Simulation summary

With MS-B86bl, we obtain for MoCo5Si4 (space group P4/mmm) (on the lattice of MoRu5Si4) a calculated energy gap of 0.00 eV.
With MACE-MPA-0 (machine-learned potential), we obtain for tetragonal In3PtMn2 (space group P4/mmm, tetragonal) a frequency of the lowest Γ-point optical mode (negative values denote imaginary frequencies) of 47.90 1/cm.